Simulation summary

At the DFT (LDA) level, Al3N2P [#156] shows a ΔE_f of -1.02 eV/atom.

According to DFT (r2SCAN), Al5Sb2As3 [#8] has a ρ of 3.952 g/cc, an average nearest-neighbor distance ⟨d_NN⟩ of 2.501 Å, an a-axis length of 13.79 Å, a length of lattice vector b of 4.155 Å, a c-axis length of 10.17 Å and a cell angle beta (conventional cell) of 119.6 deg.

According to DFT (r2SCAN), CdZnS2 [P-4m2] (+1.6% uniaxial strain along [001], other dimensions held) has a strain energy E_s of 1.390 meV atom⁻¹ and a uniaxial stress (tension positive) of 1.485 GPa.

According to SOGGA, Zn3SeTe2 [#186] (remark: doubtful) has a static dielectric constant of 11.2.

According to BLYP, AuO [#131] has a computed bandgap of 0.00 eV.

At the hybrid DFT (HSE06) level, RbSnSe2F [#11] shows a computed E_g (direct) of 1.827 eV.

At the r2SCAN+SOC level, AgZnBi [#12] shows a mean atomic volume of 23.2 Å^3/atom.

At the MACE-MPA-0 (machine-learned potential) level, Co7Au [#225] shows a ΔE_f of 0.14 eV/atom.